{"formula": "orthorhombic Cs2Te2O5", "sg": "Imm2, orthorhombic", "xc": "HSE06 with spin-orbit coupling", "band gap with spin-orbit coupling in HSE06 [eV]": 2.82, "spin splitting at the valence edge in HSE06 [meV]": 18, "Rashba coefficient of the valence edge in HSE06 [eV Å]": 0.29, "share of the valence edge's spins on one axis in HSE06 [%]": 65, "overall share of the valence edge's spins on one axis in HSE06 [%]": 65, "spin splitting at the conduction edge in HSE06 [meV]": 17}